{"formula": "hydroxylated anatase TiO2(001) at a terminal OH coverage of 4.7 nm⁻²", "case": "Ti atom (in I2Ti; bonded to 2 I, and to 2 O of the surface) of the adsorbed product of the step O-H* + O-TiI3* → (O)2TiI2* + HI (earlier: TiI4 binds at O-H and loses I as HI), θ = 0.78 nm⁻²", "xc": "HSE06 ΔSCF on r2SCAN+rVV10 geometries", "remark": "not checked against measurements; the real surface's full reconstruction is left out; the product may have lower forms; less sure for a transition metal in a compound", "core-level Ti 2p3/2 binding-energy shift (relative to Ti bonded to 4 I in gaseous titanium tetraiodide) [eV]": -0.48}
{"formula": "clean TiN(100) surface", "case": "surface Ti atom (bonded to 5 N, and to N of the adsorbate; level with the adsorbate-free surface's top heavy atom; one of 3 alike) beside the adsorbed product of the step Ta(NtBu)(NEt2)3 → Ta(NtBu)(NEt2)2* + NEt2*, θ = 0.86 nm⁻²", "xc": "RPBE ΔSCF on r2SCAN+rVV10 geometries", "remark": "its lab check passed, but had no case like this; the product may have lower forms", "core-level Ti 2p3/2 binding-energy shift (relative to the substrate's own line) [eV]": 0.13}